First-principles data

Calculations on a (010) slab of Zn2BeS2Se (Imm2, no. 44) (22.2 Å film) with revPBE+D3(BJ) yield an electron affinity of 2.97 eV. With optB88-vdW, we obtain for a 2D sheet of ZrHf3S2Se4Te2 an electron affinity of 5.05 eV. Calculations on the (110) surface of TiSnSe4 (Imma) (5.2 Å film) with PBE yield an electron affinity of 5.09 eV. With PBE, we obtain for the (001) surface of NiWO4 (P2/c) (5.0 Å film) an electron affinity of 6.33 eV.